Computed values

The (110) surface of Hf4CoAg (space group P4/mmm) (6.7 Å film) was studied in DFT-HSE06, where its density of states within about 0.2 eV of the Fermi level equals 0.691 states/eV per atom, its spin polarisation near the Fermi level equals 10.24 % and its largest spin moment on one atom equals 1.720 μB.

Within DFT-r2SCAN, a (0001) film of CoNi2 (about 12 Å thick ({111} on the underlying cubic axes), with Pt for the outermost Ni) is found to have a density of states within about 0.2 eV of the Fermi level of 0.977 states/eV per atom, a spin polarisation near the Fermi level of -70.50 % and a largest spin moment on one atom of 1.966 μB.

Within DFT-PBEsol, the (110) surface of CaY8 (space group I4/mmm) (15.0 Å film) is found to have a density of states within about 0.2 eV of the Fermi level of 1.993 states/eV per atom.

The (100) surface of InSnBi (space group I4mm) (5.4 Å film) was studied in DFT-PBEsol (remark: doubtful), where its density of states within about 0.2 eV of the Fermi level equals 0.490 states/eV per atom.